First-principles data

## N at the coincidence interface of Mo(110) with Ru(0001), most stable site, one solute atom per 1.05 nm², matched at 15:16 surface cells, rotated by 24.7°, Ru strained by 3% and 0.9%
r2SCAN meta-GGA results
remark: an idealized interface, with no sites tried inside the Ru
minimum N-Mo distance from the solute: 1.97 angstrom
net Bader charge of the N solute: -1.55 e
Voronoi cell volume of the N solute: 9.4 Å^3

## N at the coincidence interface of Mo(001) with TiN(001), most stable site, one solute atom per 0.79 nm², matched at 8:9 surface cells, rotated by 45°, TiN strained by -0.7% and -0.7%
r2SCAN meta-GGA results
remark: an idealized interface, with no sites tried inside the TiN
minimum N-Mo distance from the solute: 2.09 angstrom
minimum N-Ti distance from the solute: 2.09 angstrom
net Bader charge of the N solute: -1.54 e
Voronoi cell volume of the N solute: 9.8 Å^3

## bcc Mo Σ5 (210)[001] symmetrical tilt grain boundary with N impurity, lowest-energy site, one solute atom per 0.89 nm²
r2SCAN meta-GGA results
minimum N-Mo distance from the solute: 2.10 angstrom
net Bader charge of the N solute: -1.55 e
Voronoi cell volume of the N solute: 9.8 Å^3

## N at the coincidence interface of Mo(110) with N-terminated wurtzite AlN(000-1), site of lowest segregation energy, one solute atom per 0.84 nm², near-coincidence match of 6:5 surface cells, in-plane rotation 19.5°, misfit accommodated by straining AlN 1.4% and -0.6%
r2SCAN meta-GGA results
remark: an idealized interface, with no sites tried inside the AlN
minimum N-Mo distance from the solute: 1.99 angstrom
nearest N neighbour distance from the N solute: 2.64 angstrom
net Bader charge of the N solute: -1.44 e
Voronoi cell volume of the N solute: 9.8 Å^3